Simulation summary

Calculations on Sc3PtCu2 (space group P-3m1) with r2SCAN yield a shear modulus of 44 GPa and a Young's modulus of 117 GPa.

Calculations on Ta6Mo (space group C2/m) with r2SCAN+rVV10 yield a formation energy of -0.07 eV per atom.

Calculations on Sc2Ti2O7 (space group Fd-3m) with HSEsol yield a magnetic moment of 0.00 μB per atom.

With r2SCAN+U, scaled to measurement, we obtain for corundum-type Mg4Ta2O9 (space group P-3c1) (ion: Mn2+) an energy of Mn²⁺'s emission from r2SCAN+U of 1.67 eV.

With r2SCAN, we obtain for a (1 0 0)-oriented surface of Nd2As4O9 (space group P-1) a surface energy of 0.29 J/m².

With r2SCAN, we obtain for CaMoN2 (space group P6_3/mmc) a volume of 11.2 Å³ per atom.

With r2SCAN, we obtain for Pd6Ag5Ga (space group Immm) a density of 10.92 g/cm³, an energy above competing phases of 6 meV/atom, a cohesive energy of 3.70 eV/atom and a states at Fermi level of 0.24 per eV per atom.

Calculations on a (1 0 2)-oriented surface of Zr4SiAs (space group Pmc2_1) with r2SCAN yield a surface energy of 1.65 J/m².

With r2SCAN, we obtain for Ba3Cr2S6 (space group R-3c) a largest atomic moment of 2.78 μB, a magnetisation of 0.00 T and a lead of parallel spins over the best other order of -23 meV per magnetic atom.

Calculations on PrIn2Sn (space group P4/mmm) with r2SCAN (remark: 4f moments left out) yield a magnetic moment of 0.00 μB per atom.

Calculations on Cu3SiSe4 (space group I-42m) with r2SCAN+rVV10 yield a theoretical band gap of 0.00 eV.

With HSE06, we obtain for Ca4TeS3 (space group Pm-3m) a theoretical band gap of 3.03 eV.

Calculations on Sr4Ti3O10 (space group I4/mmm) with r2SCAN yield a formation energy of -3.41 eV per atom.

Calculations on GdBiS3 (space group Pnma) with HSE06 yield a theoretical least direct gap of 2.51 eV.

Calculations on In5Se8 (space group F-43m) (non-spin-polarized) with r2SCAN+rVV10 yield a volume of 26.7 Å³ per atom.

With r2SCAN, we obtain for La2Ni3Ge (space group R-3m) a shear modulus of 21 GPa and a Young's modulus of 60 GPa.